First-principles data

PBE0@PBE run on HfSSe, ultrathin sheet, 2L, parallel, top-layer Se over bottom-layer Hf finished: theoretical VBM–CBM gap = 2.2 eV